First-principles data

Q: What does r²SCAN give for oxygen vacancy, low-density amorphous InGaZnO4, 5.53 g/cc (168-atom cell, configuration 4, Fermi energy at the conduction band edge, ½O2 reference) (remark: a learned potential made the glass; not checked against measurements; corrected for the glass's own relaxation)?
A: The site-minimum formation energy, charge +2 is 2.36 eV.